Calculated properties

compound & space group & method & result \\
\hline
AgScSr2F8 & I4/mmm & DFT-PBEsol & lowest optical-branch frequency at the BZ center (negative for an imaginary mode) -78.32 1/cm; direction-averaged optical dielectric constant 2.651; mean long-wavelength refractive index 1.628; linear birefringence (e-ray index minus o-ray index) -0.026 \\
Bi4Se2S & R-3m & HSE06+D3(BJ) & lowest optical-branch frequency at the BZ center (negative for an imaginary mode) 29.40 1/cm \\
SnNa2BeS4 & I-4 & DFT-PBEsol & lowest optical-branch frequency at the BZ center (negative for an imaginary mode) 85.84 1/cm; direction-averaged optical dielectric constant 5.031; mean long-wavelength refractive index 2.243; linear birefringence (e-ray index minus o-ray index) 0.017 \\
CaLaAsSe & R3m & PET-OMAD-S (machine-learned potential) & lowest optical-branch frequency at the BZ center (negative for an imaginary mode) 104.5 1/cm \\